Simulation summary

With r²SCAN, we obtain for NbP$_{4}$O$_{12}$ [C2/c] a rms displacement at 298 K (O, a) of 0.113 Å, a rms displacement at 298 K (O, b) of 0.113 Å and a rms displacement at 298 K (O, c) of 0.117 Å. With r²SCAN+rVV10, we obtain for BaCa2As2 [P-3m1] a mean phonon frequency (Ba) of 78 cm-1, a mean phonon frequency (Ca) of 176 cm-1 and a mean phonon frequency (As) of 126 cm-1. Calculations on n-type carriers in CaMg$_{5}$Bi$_{4}$ [P$\bar{3}$m1] with HSE06 + SOC yield a highest power factor over relaxation time (300 K) of 13 ×10¹⁰ W/(m K² s), a highest power factor over relaxation time (600 K) of 27 ×10¹⁰ W/(m K² s) and a highest power factor over relaxation time (900 K) of 38 ×10¹⁰ W/(m K² s). With r²SCAN, we obtain for MgTeO$_{4}$ [P2/c] a vibrational free energy (50 K) of 78 meV/atom, a vibrational free energy (100 K) of 77 meV/atom, a vibrational free energy (200 K) of 71 meV/atom, a vibrational free energy (298 K) of 58 meV/atom, a vibrational free energy (600 K) of -13 meV/atom and a vibrational free energy (1000 K) of -163 meV/atom. Calculations on AgTa(PO$_{4}$)$_{2}$ [C2/m] with r²SCAN (remark: has imaginary modes) yield a most imaginary phonon frequency of -41 cm-1, a highest phonon frequency of 1281 cm-1 and a highest longitudinal phonon frequency at gamma of 1281 cm-1. With r²SCAN, we obtain for Zr2Si [I4/mcm] a mean linear thermal expansion (1000 K) of 7.9 ppm/K and a mean linear thermal expansion (1300 K) of 8.0 ppm/K. With r²SCAN and r²SCAN+rVV10, we obtain for Ba2MgBiSb [Cmc21] a largest Pockels coefficient of 2.21 pm/V, a largest n3r of 60.4 pm/V and a largest n3r over the permittivity along the field of 3.96 pm/V. Calculations on tantalum monoxide [Pm$\bar{3}$m] with r²SCAN yield a phonon-limited resistivity at 300 K of 20 μΩ cm. Calculations on BaFeTeO$_{6}$ [P312] with r²SCAN+U yield a volume of 15 Å³ per atom. Calculations on Sr4FeMoO8 [C2/m] with HSE06 yield an electronic permittivity of 4.43, a refractive index of 2.11, a birefringence of 0.099, a reflectance below the gap of 0.127 and an electronic polarisability of 24.9 Å³ per formula unit. Calculations on KNaZnP$_{2}$O$_{7}$ [P2$_{1}$/c] with r²SCAN (remark: without LO-TO splitting) yield a highest zone-center phonon of 1212 cm⁻¹. Calculations on n-type carriers in SmMgIn [P$\bar{6}$2m] with r²SCAN + SOC (remark: The undoped crystal's own electrons and holes change the coefficient by 10 μV/K or more up to 10²¹ per cm³ at 300 K, up to 10²¹ at 600 K and up to 10²¹ at 900 K, and the second set's often at heavier doping and lower temperature too. Those values hang on the overlap, and on giving electrons and holes the same relaxation time. r2SCAN can close a real gap. In the DFT code and without spin-orbit coupling, HSE06 gives these bands no gap) yield a Seebeck coefficient at 900 K (doping 1e+18 per cm³) of -24 μV/K, a Seebeck coefficient at 900 K (doping 1e+19 per cm³) of -24 μV/K, a Seebeck coefficient at 900 K (doping 1e+20 per cm³) of -29 μV/K and a Seebeck coefficient at 900 K (doping 1e+21 per cm³) of -49 μV/K.